DFT results

- ZrO2 [Pca21], (100) surface, 10.5 Å film: DFT (PBEsol) γ_surf 1.41 J m⁻²; vs measured: ZrO2 (monoclinic, P21/c): mean surface energy = 2.9 J/m² (surface enthalpy, hydrated surface, averaged over facets, calorimetry on nanoparticles)
- Zn₃SSe₂(112̄0) [P3m1, no. 156], 4.0 Å film: DFT (PBE) γ_surf 0.25 J m⁻²
- MoGeSi(1 1 0) [I4mm, no. 107], 9.2 Å film: DFT (PBEsol) γ_surf 2.17 J m⁻²
- Th3Si2 [P4/mbm], (101) surface, 7.3 Å film: DFT (r2SCAN) γ_surf 1.56 J m⁻²
- NaGaSe₂(1 0 1) [I4/mcm, no. 140], 7.4 Å film: DFT (PBE) γ_surf 0.40 J m⁻²
- TiMoAl₆(0 1 0) [C2/m, no. 12], 7.6 Å film: PET-OMat-S (machine-learned potential) γ_surf 1.74 J m⁻²
- Hf2NbN3 [Immm], (001) surface, 19.0 Å film: DFT (PBEsol) γ_surf 2.95 J m⁻²
- FeTeSe(1 0 0) [Pmn2₁, no. 31], 5.6 Å film: DFT (PBE) (remark: doubtful: it includes the strain energy of another functional's geometry) γ_surf 1.07 J m⁻²